Calculated properties

compound, space group, method, density of states within about 0.2 eV of the Fermi energy [states/eV per atom]
Pd₂Hf, Fddd, r2SCAN+rVV10, 0.259
Nb₄B₂SnSe, P-6m2, SOGGA, 0.400